Calculated properties

1. WSe2, sheet, -1% biaxial strain in its plane: DFT (PBEsol) theoretical band gap 1.62 eV
2. Ge₄SSe₃ [Cm, #8]: DFT (LDA) (remark: doubtful: it includes the strain energy of another functional's geometry) energy relative to the Pm order -0.452 meV/atom
3. WMo₃S₇Se [P3m1, #156], ε_[1-100] = -3%, uniaxial: GFN1-xTB (tight binding) (remark: doubtful: it relaxed to a cell whose proportions differ from the given one's by over 8%) theoretical smallest direct gap 0.727 eV
4. PbS [P6₃/mmc, #194]: DFT (PBEsol) bulk modulus 58 GPa; vs expt.: PbS (Fm-3m): bulk modulus 62 GPa (298 K, adiabatic)
5. BaSrHf2O6 [Fm-3m]: WC shear modulus (Hill average) 110.8 GPa, Young's modulus (Hill average) 274.8 GPa, elastic constant C11 366.5 GPa, elastic constant C12 80.53 GPa, elastic constant C44 93.39 GPa
6. MgZnSe2 [P63mc], +1.2% biaxial strain in the (0001) plane: DFT (PBE) lattice constant a 4.197 Å, lattice constant c 13.44 Å, density 4.010 g/cm³, mean distance to the nearest neighbour 2.522 Å, shortest distance from Zn to its first shell of neighbours 2.487 Å, longest distance from Zn to its first shell of neighbours 2.544 Å
7. ZnGeTe2 [P4/mmm]: SCAN density of states within about 0.2 eV of the Fermi level 0.228 states/eV per atom, mean Fermi velocity 6.150 10⁵ m/s
8. InScO₃ [P3m1, #156]: SevenNet-0 (machine-learned potential) lowest optical phonon at the zone centre (negative if imaginary) 115.6 cm⁻¹